We ran G0W0 with the Bethe-Salpeter equation (from r2SCAN) on PbGe2O5 (space group P21/c) (remark: estimated for the indirect exciton, with the direct one at 4.99 eV) and found that its calculated optical band gap (G0W0-BSE) is 4.65 eV.
When scheelite HfGeO4 is calculated with G0W0 with the Bethe-Salpeter equation (from r2SCAN) (remark: estimated for the indirect exciton, with the direct one at 6.42 eV), the calculated optical band gap (G0W0-BSE) is 6.30 eV.
When scheelite-type RbReO4 is calculated with G0W0 with the Bethe-Salpeter equation (from r2SCAN), the calculated optical band gap (G0W0-BSE) is 4.43 eV, the lowest direct exciton energy (G0W0+BSE) is 4.43 eV and the calculated exciton binding energy Eb accounted for in the optical band gap is 3.12 eV.
We ran G0W0 with the Bethe-Salpeter equation (from r2SCAN) on AlSbO4 (space group I41md) and found that its calculated optical band gap (G0W0-BSE) is 4.11 eV, its lowest direct exciton energy (G0W0+BSE) is 4.11 eV and its calculated exciton binding energy Eb accounted for in the optical band gap is 0.31 eV.